## LiGeBO₄ (space group #82), point defect F_O
HSE results
remark: further charges may be stable
transition level above valence band (+1/-1): 4.80 eV
transition level below conduction band (+1/-1): 1.99 eV

## Cs₃ZnH₅ (space group #140), point defect Mg_Zn
r2SCAN with HSE06 band edges results
transition level above valence band (+2/0): 0.76 eV
transition level below conduction band (+2/0): 2.95 eV

## Ag₃TaS₄ (space group #215), point defect W_Ta
DD-RSH-CAM results
transition level above valence band (+1/0): 1.46 eV
transition level below conduction band (+1/0): 2.27 eV
transition level above valence band (0/-1): 2.80 eV
transition level below conduction band (0/-1): 0.93 eV

## CaF₂ (calcium fluoride) (space group #225), Y_Ca-Y_Ca complex
HSE results
remark: the host may rearrange around Y_Ca–Y_Ca(-1); the host may rearrange around Y_Ca–Y_Ca(-2)
transition level above valence band (-1/-2): 9.41 eV
transition level below conduction band (-1/-2): 0.05 eV